Computed values

Formula, Symmetry, Case, Theory, Calculated direct band gap [eV]
GeSi5, "Imm2, orthorhombic", +1% [001] uniaxial strain, GFN1-xTB (tight binding), 0.813